DFT results

## amorphous form of In2O3, O atom (neighbours In at 2.08 Å (which has 6 O), In at 2.15 Å (5 O), In at 2.16 Å (5 O), In at 2.26 Å (6 O)), undefected host, quenched structure no. 1, broadening width 1 eV, energies corrected to reproduce the experimental peak in ZnO
LAK with a full core hole on r2SCAN geometries results
remark: not checked against measurements; a learned potential made the glass
σ_peak (O K-edge absorption, 1st of 2 peaks): 0.95 Mb
oxygen K-edge photoabsorption cross section at peak 2 of 2: 1.00 Mb

## a-InGaZnO (In:Ga:Zn = 1:1:4), O atom (neighbours Zn at 1.87 Å (which has 4 O), Zn at 1.94 Å (5 O), Zn at 2.03 Å (6 O), Ga at 2.04 Å (5 O)), undefected host, quenched structure no. 3, broadening width 1 eV, energies corrected to reproduce the experimental peak in ZnO
LAK with a full core hole on r2SCAN geometries results
remark: not checked against measurements; a learned potential made the glass
σ_peak (O K-edge absorption, 1st of 4 peaks): 1.01 Mb
oxygen K-edge photoabsorption cross section at peak 2 of 4: 0.99 Mb
σ_abs at the 3rd of 4 O K-edge peaks: 0.59 Mb
O K-edge XAS peak cross-section (peak 4 of 4): 0.46 Mb

## a-InGaZnO (In:Ga:Zn = 5:1:3), O atom (neighbours In at 2.13 Å (which has 6 O), In at 2.16 Å (5 O), In at 2.27 Å (5 O), In at 2.28 Å (6 O)), undefected host, quenched structure no. 4, broadening width 1 eV, energies corrected to reproduce the experimental peak in ZnO
LAK with a full core hole on r2SCAN geometries results
remark: not checked against measurements; a learned potential made the glass
σ_peak (O K-edge absorption, 1st of 2 peaks): 1.30 Mb
oxygen K-edge photoabsorption cross section at peak 2 of 2: 0.77 Mb

## amorphous In-Ga-Zn oxide (In:Ga:Zn = 5:1:6), O atom (neighbours In at 2.10 Å (which has 5 O), In at 2.10 Å (5 O), In at 2.19 Å (5 O), In at 2.60 Å (6 O)), defect-free, quenched sample 1, 1 eV broadening, energy scale calibrated to ZnO's measured peak
r2SCAN with a full core hole results
remark: not checked against measurements; a learned potential made the glass
σ_peak (O K-edge absorption, 1st of 4 peaks): 1.15 Mb
oxygen K-edge photoabsorption cross section at peak 2 of 4: 0.82 Mb
σ_abs at the 3rd of 4 O K-edge peaks: 0.82 Mb
O K-edge XAS peak cross-section (peak 4 of 4): 0.48 Mb